HSE12s predicts that a substitutional Pd impurity at the Ru site (PdRu) in LaRuSi₂ (space group P2₁/m, monoclinic) (on 1 of 8 sublattice sites) has a density of states within about 0.4 eV of the Fermi energy of 0.296 states/eV per atom.

DFT (PBEsol) predicts that neutral Co on the Ti site (CoTi) in Ti₄Co₇Si₆ (space group Im3̄m, cubic) (34 atoms per supercell) has a density of states within about 0.4 eV of the Fermi energy of 0.556 states/eV per atom, a degree of spin polarisation around EF of -4.03 %, a total magnetic moment per cell of 1.716 μ_B and a largest local spin magnetic moment μ_spin of 1.093 μ_B.